First-principles data

## SnTa4C2As (P-6m2, no. 187), +0.8% biaxial strain in the (0001) plane
CHGNet 0.3.0 (machine-learned potential) results
strain energy: 0.352 meV atom⁻¹
average in-plane stress (tensile positive): 0.495 GPa